RbPb2Cl5 (P21/c) / AM05 / theoretical least direct gap: 3.76 eV [experiment: band gap 4.83 eV (monoclinic)]
monoclinic K2Sn2S5 (C2/c), at the r2SCAN+rVV10 geometry / G0W0 from PBE / theoretical least direct gap: 2.76 eV